LAK on r2SCAN geometries predicts that a Ga atom (neighbours O at 1.88, 1.88, 1.98 and 1.99 Å; H at 1.80 Å; nearest metal In at 2.99 Å; 1.8 Å from the defect) at an O vacancy holding one H (charge +1; as H on metal; the missing O was bonded to 1 In, 1 Ga and 1 Zn; nearest metals Ga at 2.0 Å, In at 2.1 Å, Zn at 2.7 Å, In at 3.1 Å and Ga at 3.4 Å) in a-InGaZnO4 obtained at a quenching rate of 270 K ps⁻¹ (remark: such values missed their lab check; a learned potential made the glass; the sign means little, as η is near 1) has a ⁷¹Ga QCC (C_Q) of 4.7 MHz and a quadrupolar asymmetry parameter ηQ of 0.98.